First-principles data

Calculations on an O atom (bonded to 2 Ga; to 3 Ga without the defect; 3.18 Å from the defect) at interstitial H (charge -1; as a hydroxyl; nearest metals Ga at 2.5 Å, Ga at 2.5 Å, Ga at 2.7 Å, Ga at 2.9 Å and Ga at 3.1 Å) in glassy Ga$_2$O$_3$ with r2SCAN (remark: such values missed their lab check; a learned potential made the glass; metals trap two of the electrons) yield a ¹⁷O quadrupolar coupling constant C_Q of 5.30 MHz and an EFG asymmetry parameter η of 0.36. With HSE06 on r2SCAN geometries, we obtain for an O atom (bonded to 2 In and 1 Zn; 2.92 Å from the defect) at interstitial H (charge -1; as a hydroxyl; nearest metals Zn at 2.4 Å, In at 2.5 Å, Zn at 2.6 Å, Zn at 3.0 Å and In at 3.0 Å) in In-Ga-Zn oxide (amorphous, 2:1:2 metal atomic ratio) (remark: such values missed their lab check; a learned potential made the glass; it may ionize in a larger cell; metals trap two of the electrons, and in HSE06 such forms are almost never as stable as charge +1; includes a lasting rearrangement of the glass) a ¹⁷O quadrupolar coupling constant C_Q of -3.06 MHz. With r2SCAN with semicore states, we obtain for an O atom (bonded to 2 In and 1 Zn at 1.86 to 2.10 Å) in amorphous InZnO_x (In/Zn = 2/1) (defect-free, quenched sample 6) (remark: such values missed their lab check; a learned potential made the glass) a ¹⁷O quadrupolar coupling constant C_Q of 4.56 MHz. With LAK on r2SCAN geometries, we obtain for an O atom (bonded to 1 In and 2 Ga; 3.69 Å from the defect) at interstitial H (charge -1; as a hydroxyl; nearest metals Ga at 2.3 Å, Ga at 2.5 Å, In at 2.5 Å, In at 3.2 Å and In at 3.2 Å) in amorphous InGaO_x (In/Ga = 1/1) (remark: such values missed their lab check; a learned potential made the glass; metals trap two of the electrons, and in HSE06 such forms are almost never as stable as charge +1; includes a lasting rearrangement of the glass) a ¹⁷O quadrupolar coupling constant C_Q of 4.24 MHz.